DFT results

Calculations on CH3CH2OH* → CH2CH2OH* + H* on Mo(110) already carrying 1.8 × 10¹⁴ CH2CHCHCH2/cm² (A = 1.12 nm²) with optB88-vdW//rev-vdW-DF2 (remark: not checked against measurements; the layer has a lower arrangement that the search missed) yield a reaction energy E_rxn, non-interacting separate adsorbates of -0.40 eV.
Calculations on the complexation reaction [Hf(OH)4(H2O)2] + C7H6O3 ⇌ [Hf(C7H4O3)(OH)2(H2O)3] + H2O in aqueous medium (ligand, in any protonation state: salicylate) with ωB97M-V/SMD//B3LYP-D4 with no outer waters (remark: not checked against measurements, and ωB97M-V/SMD's mean absolute error on binding constants is 9.3 log units) yield a common logarithm of the reaction equilibrium constant at 25 °C of 4.9 and a standard Gibbs free energy of reaction at 25 °C of -28.2 kJ mol⁻¹.
With r²SCAN, we obtain for interstitial boron diffusion in cubic ZrN [Fm-3m, No. 225] (stable site: B on an N site with the N kicked out, topmost saddle of the 3D hopping network, B next to 1 N) (remark: rough, from a coarse k-mesh) a relaxation volume ΔV_rel of 11.0 Å^3.
Calculations on an O atom (neighbours Zn at 1.90 Å (which has 4 O), Zn at 2.01 Å (5 O), In at 2.10 Å (5 O)) in amorphous indium zinc oxide with an atomic In:Zn ratio of 1:2 (pristine, quenched model 1, 1 eV broadening, energies calibrated against the measured ZnO peak) with r²SCAN with a full core hole (remark: not checked against measurements; a learned potential made the glass) yield an O K-edge XAS peak cross-section (1st of 4 peaks) of 1.04 Mb, a peak absorption cross section at the oxygen K edge (2nd peak out of 4) of 0.60 Mb, a photoabsorption cross-section σ at the 3rd of 4 O K-edge peaks of 0.60 Mb and an O K-edge XAS intensity at the top of peak 4 of 4 (as a cross section) of 0.56 Mb.
Calculations on a Ga atom (bonded to 3 N at 1.88 to 1.89 Å; 2.3 Å from the defect's centre; 1.1 Å into the Al0.25Ga0.75N from the interface at the metal face (0001) of Al0.25Ga0.75N) at an N vacancy (charge +3; 1.2 Å into the amorphous Si3N4 from the interface at the metal face (0001) of Al0.25Ga0.75N) in a stack of Al0.25Ga0.75N with Si3N4 films on its polar faces with HSE06 ΔSCF (remark: atoms' shifts narrowly missed their lab check; one small model of the interface) yield a ΔEB(Ga 2p) relative to the same atom in the defect-free system of 2.06 eV.
With DD-PBE0 on HSE06 geometries, we obtain for silicon incorporated on the germanium sublattice complexed with aluminum incorporated on the germanium sublattice in α-quartz GeO2 [P3121, No. 152] (charge 0, spin 1/2, about C1 symmetry, nucleus: Si with 4 O at 1.60 to 1.63 Å, part of the defect, 3.48 Å from the atom with the most spin) (remark: HSE06, which gave the structure, may spread the hole too far; the isotropic part lacks core polarization) a Fermi-contact hyperfine coupling a for silicon-29 of 1.15 MHz and an anisotropic HF interaction constant b for ²⁹Si (defined by A∥ = a + 2b) of -0.34 MHz.
With GGA-PBEsol, we obtain for the band of the O-H stretch of weakly hydrogen-bonded OH bonded to Si (the lower in wavenumber of 2 such; 3 modes per cell) at the reacting site before the step O-H* + Hf(OMe)4 → O-Hf(OMe)3* + MeOH on hydroxylated α-cristobalite SiO2(101) (single silanols, 4.9 OH/nm²) (simulation cell of 1.6 nm²) (remark: not checked against measurements) an IR band intensity per simulation cell (electric field along the surface normal) of 43 km/mol.
With HSE, we obtain for an In atom (bonded to 5 O at 2.07 to 2.26 Å and 1 Cl at 2.61 Å; bonded to the added Cl; 1.8 Å into the amorphous InGaZnO4 from the interface) at an O vacancy with added 2 Cl (charge 0; 1.9 Å into the amorphous InGaZnO4 from the interface) in a stack of amorphous SiO2 on amorphous InGaZnO4 (model 2) (remark: one small model of the interface; includes a wider rearrangement of the stack) an IAO-derived net atomic charge q(In) in the ground state of 1.20 e.